Calculated properties

AM05 gives RbSrAu10 (space group No. 191) (remark: doubtful: it includes the strain energy of another functional's geometry) an energy of mixing from RbAu5 and SrAu5 in the P6/mmm structure of 7.086 meV/atom.